formula & space group & case & theory & remark & ionization energy [eV] \\
\hline
ordered W$_{0.5}$Mo$_{0.5}$O$_{3}$ & Pmn2$_{1}$, no. 31 & isolated sheet, 1 ML & HSE06@PBE & doubtful & 9.31 \\